First-principles data

When CaRhPt2B (#123) is calculated with r2SCAN, the N_3d(E_F) of Ca in states/(eV·Ca atom) is 0.015, the N_4d(E_F) of Rh in states/(eV·Rh atom) is 0.068, the N_5d(E_F) of Pt in states/(eV·Pt atom) is 0.10 and the N_2p(E_F) of B in states/(eV·B atom) is 0.063. We ran r2SCAN+U+rVV10 on Ni(NO3)2·2H2O (#14) and found that its on-site magnetic moment m_Ni is 1.72 μB. We ran r2SCAN on LaNiRhGa2 (P4/nmm) and found that its absorption cross section per unit volume of a small sphere in water from 400 to 700 nm is 20 μm²/μm³ and its absorption cross section per unit volume of a small sphere in water from 700 to 1350 nm is 5.7 μm²/μm³. We ran r2SCAN on ZrNbAl (#139) and found that its average interband ε₂ between 800 and 2500 nm is 34. We ran r2SCAN on Zr6Zn23 (#225) and found that its Re ε_r at 633 nm wavelength is 4.6 and its ε″(633 nm) is 26. We ran r2SCAN on Hf4GaP (#124) and found that its formation energy from the elements is -0.79 eV per atom. We ran HSE06 on Fe10O9F11 (Pm) and found that its max. abs. magnetic moment per Fe atom (within atomic spheres) is 3.95 μB and its max. abs. magnetic moment per O atom (within atomic spheres) is 0.33 μB. When Ba5Ga6 (#65) is calculated with r2SCAN, the average partial charge on barium by Bader partitioning is 1.13 e and the average partial charge on gallium by Bader partitioning is -0.94 e. We ran r2SCAN+rVV10 shifted to the HSE06 gap on Sn3Te2Cl2 (C2/m) and found that its calculated excess of the optical onset over the energy gap is 0.75 eV, its threshold energy for direct absorption of 10 per micrometer is 1.49 eV and its maximum theoretical PV efficiency for a 0.5-micrometer-thick absorber (direct absorption only) is 5.2 %. We ran r2SCAN+U on TlNpNbO6 (P-31c) and found that its Nb–O nearest-neighbor distance is 2.00 Å, its Np–O nearest-neighbor distance is 2.07 Å and its Tl–O nearest-neighbor distance is 2.86 Å. When Y3PdTe2 (#12) is calculated with r2SCAN+rVV10, the ħω_p is 2.00 eV, the rms electron group velocity at E_F is 2.74 ×10⁵ m/s, the interconnect figure of merit ρλ is 36.4 ×10⁻¹⁶ Ω m², the smallest intraband plasma frequency is 1.84 eV, the maximum plasma frequency is 2.15 eV and the ρ_0λ along the best axis is 32.8 ×10⁻¹⁶ Ω m². We ran r2SCAN on Ca2RhPdN (#123) and found that its electric field gradient V_zz at N is -3.49 ×10²¹ V/m², its asymmetry parameter η of the N EFG tensor is 0.00, its magnitude of e²qQ/h at the N site is 1.73 MHz and its highest-frequency N NQR line is 1.29 MHz. When Tl2YGaCl6 (#148) is calculated with HSE06, the calculated VBM–CBM gap is 3.66 eV. We ran r2SCAN+rVV10 on CuC10N2H6I4Br2 (#2) and found that its conduction-band effective mass 13° off the bc-plane normal is 5.9 m0, its m_e* at 20° from b is 16 m0 and its electron mass 18° off the [01−1] direction is 26 m0. We ran HSE06 on C18H10N4O4Zn (P-1) and found that its calculated VBM–CBM gap is 3.67 eV. We ran r2SCAN on NpMoO4(OH)2 (#2) and found that its formation energy relative to the convex hull is 111 meV per atom, its E_coh is 5.31 eV per atom, its density ρ is 6.39 g/cm³ and its formation enthalpy with spin-orbit coupling is -2.141 eV per atom. When AgAuSe (#12) is calculated with r2SCAN, the imaginary dielectric function ε_2 (interband only) at 0.5 eV is 5.1, the imaginary dielectric function ε_2 (interband only) at 0.75 eV is 3.3, the imaginary dielectric function ε_2 (interband only) at 1 eV is 1.5, the imaginary dielectric function ε_2 (interband only) at 1.25 eV is 1.1, the imaginary dielectric function ε_2 (interband only) at 1.5 eV is 2.0 and the imaginary dielectric function ε_2 (interband only) at 2 eV is 6.4. We ran r2SCAN on Hf5TaRh4 (#123) and found that its unscreened Drude plasma frequency ħω_p is 4.77 eV, its minimum principal-axis bare plasma energy ħω_p,min is 2.22 eV, its first (lowest) plasmon energy is 12.75 eV, its plasmonic quality factor −ε_1/ε_2 at 633 nm is 0.40, its solar absorptance of an opaque sample is 38 % and its VLT (10 nm film) is 36 %. When Sr8In2Ge (#12) is calculated with r2SCAN, the incompressibility is 21 GPa. When C14H6Br2O2 (#2) is calculated with r2SCAN+rVV10, the effective mass of holes at an angle of 3° to [10−1] is 2.9 m0 and the effective mass of holes at an angle of 23° to [101] is 6.4 m0. We ran r2SCAN+rVV10 on La3PSe2 (C2/m) and found that its electric field gradient V_zz at P is 0.25 ×10²¹ V/m² and its asymmetry parameter η of the P EFG tensor is 0.01. When Zr2Pt2In (#127) is calculated with r2SCAN, the elastic constant C11 is 225 GPa, the elastic constant C12 is 136 GPa, the elastic constant C13 is 122 GPa, the elastic constant C33 is 231 GPa, the elastic constant C44 is 70.1 GPa and the elastic constant C66 is 72.0 GPa. When BaAuIn2Sn (#107) is calculated with r2SCAN, the formation energy from the elements is -0.63 eV per atom. When BaIrN (#131) is calculated with r2SCAN, the electric field gradient V_zz at Ba is -16.3 ×10²¹ V/m², the asymmetry parameter η of the Ba EFG tensor is 0.00, the magnitude of e²qQ/h at the Ba site is 92.8 MHz, the highest-frequency Ba NQR line is 46.4 MHz, the electric field gradient V_zz at N is -4.60 ×10²¹ V/m² and the asymmetry parameter η of the N EFG tensor is 0.05. When BaCa2Ag4 (#71) is calculated with r2SCAN, the absorption cross section per unit volume of a small sphere in water from 400 to 700 nm is 43 μm²/μm³ and the absorption cross section per unit volume of a small sphere in water from 700 to 1350 nm is 5.5 μm²/μm³. When Y2RuAuAl4 (#38) is calculated with r2SCAN, the D(E_F) with spin-orbit interaction is 0.54 per eV per atom. When ErCu4Ag (F-43m) is calculated with r2SCAN, the D(E_F) is 0.56 per eV per atom. When CaZrZn2 (P4/mmm) is calculated with r2SCAN, the D(E_F) is 0.41 per eV per atom. We ran r2SCAN on MnPd3Pt3 (#148) and found that its calculated band gap including spin-orbit coupling is 0.00 eV. When K3CeP2S8 (P21/c) is calculated with r2SCAN+rVV10, the P–S nearest-neighbor distance is 2.00 Å, the Ce–S nearest-neighbor distance is 2.89 Å and the K–S nearest-neighbor distance is 3.10 Å. When Pd2Ag4Au3 (C2/m) is calculated with r2SCAN, the imaginary dielectric function ε_2 (interband only) at 3 eV is 8.6 and the imaginary dielectric function ε_2 (interband only) at 5 eV is 4.5. We ran r2SCAN+rVV10 on SnN7H16Se3 (P-1) and found that its mean Sn Bader volume is 20.6 Å^3, its mean N Bader volume is 14.2 Å^3, its mean H Bader volume is 3.4 Å^3 and its mean Se Bader volume is 37.5 Å^3.